- Pt(111)/wz-AlN(0001)/Pt(111) heterostructure under short-circuit conditions, 8 cation planes thick, fcc Pt strained to fit the film, abrupt single-domain model, with 1/3 N removed and 1/3 O added for each outermost cation at its top interface, polarized away from the top interface, at the interface that the polarization points away from: r²SCAN+rVV10 (remark: not checked against measurements; an electrode reconstructed) height of the first electrode layer above the film's outermost cations 2.80 Å, buckling of the first electrode layer 0.36 Å, net charge of the nearer electrode half by Bader partitioning, normalised to interface area 0.41 e/nm², mean QTAIM charge of the outermost N atoms in the film -1.99 e, mean QTAIM charge of the outermost O atoms in the film -1.68 e, maximum protrusion of film nitrogen beyond the film's outermost cations 0.53 Å
- ferroelectric t-PbTiO3(001) (P4mm) between (001)-oriented platinum plates with no voltage across them, 17 cation planes thick, ending in TiO2, fcc Pt strained to fit the film, abrupt single-domain model, with Al in place of all the outermost cations at its top interface, polarized toward the top interface, at the interface that the polarization points toward: r²SCAN+rVV10 (remark: not checked against measurements) height of the first electrode layer above the film's outermost cations 2.20 Å, buckling of the first electrode layer 0.00 Å, net charge of the nearer electrode half by Bader partitioning, normalised to interface area -0.45 e/nm², mean QTAIM charge of the outermost O atoms in the film -1.40 e, maximum protrusion of film oxygen beyond the film's outermost cations -0.05 Å
- wurtzite ZnO(0001) thin film sandwiched between IrAl(110) electrodes under short-circuit conditions, 8 cation planes thick, CsCl-type IrAl strained to fit the film, abrupt single-domain model, at the interface that the polarization points away from: r²SCAN+rVV10 (remark: not checked against measurements; the electrode is strained by up to 6.5%; an electrode reconstructed) height of the first electrode layer above the film's outermost cations 2.76 Å, buckling of the first electrode layer 1.25 Å, net charge of the nearer electrode half by Bader partitioning, normalised to interface area 5.01 e/nm², mean QTAIM charge of the outermost O atoms in the film -1.39 e, maximum protrusion of film oxygen beyond the film's outermost cations 0.69 Å
- shorted capacitor of polar (Pca21) Hf0.5Zr0.5O2 (001) on Ti-ended TiN(111) and under Nb-ended NbN(111), 8 cation planes thick, ordered alloy, rock-salt TiN and rock-salt NbN strained to fit the film, abrupt single-domain model, polarization counted from cubic fluorite, polarized away from the top interface, at the interface that the polarization points toward: r²SCAN+rVV10 (remark: not checked against measurements; an electrode reconstructed; the film became distorted at an interface; the film reconstructed here) height of the first electrode layer above the film's outermost cations 2.63 Å, buckling of the first electrode layer 0.19 Å, net charge of the nearer electrode half by Bader partitioning, normalised to interface area 5.81 e/nm², mean QTAIM charge of the outermost O atoms in the film -1.41 e, maximum protrusion of film oxygen beyond the film's outermost cations 1.55 Å
- ferroelectric Pca2_1 Hf0.5Zr0.5O2(111) film sandwiched between Ru(0001) electrodes under short-circuit conditions, 6 cation planes thick, ordered alloy, hcp Ru strained to fit the film, abrupt single-domain model, polarization counted from cubic fluorite, with Sn in place of all the outermost cations at its top interface, polarized toward the top interface, at the interface that the polarization points toward: r²SCAN+rVV10 (remark: not checked against measurements) height of the first electrode layer above the film's outermost cations 2.74 Å, buckling of the first electrode layer 0.21 Å, net charge of the nearer electrode half by Bader partitioning, normalised to interface area 2.47 e/nm², mean QTAIM charge of the outermost O atoms in the film -1.16 e, maximum protrusion of film oxygen beyond the film's outermost cations 1.51 Å
- zero-bias junction of w-Al0.86B0.14N(0001) with N-terminated NbN(111) on both sides, 8 cation planes thick, ordered alloy with zigzag chains of the rarer cation, rock-salt NbN strained to fit the film, single domain, at the interface that the polarization points away from: r²SCAN+rVV10 (remark: not checked against measurements; an electrode reconstructed; an interface reacted) height of the first electrode layer above the film's outermost cations 3.34 Å, buckling of the first electrode layer 0.74 Å, net charge of the nearer electrode half by Bader partitioning, normalised to interface area 3.35 e/nm², mean QTAIM charge of the outermost N atoms in the film -2.17 e, maximum protrusion of film nitrogen beyond the film's outermost cations 0.84 Å